Simulation summary

At the ωB97M-V//PBE0-D3(BJ) level, the gas-phase reaction LaCp3 + H2O → LaCp2(OH) + CpH (remark: not checked against measurements) shows a reaction enthalpy at 298 K of 53.0 kJ/mol, a Gibbs energy of reaction at 298 K and 1 bar of 33 kJ/mol, a Gibbs energy of reaction at 500 K and 1 bar of 20 kJ/mol and a Gibbs energy of reaction at 700 K and 1 bar of 7 kJ/mol.